{"formula": "Li6Cl4IBr", "sg": "Cmmm", "xc": "DFT-PBEsol", "mean distance from I to its 6 nearest neighbours [Å]": 2.730}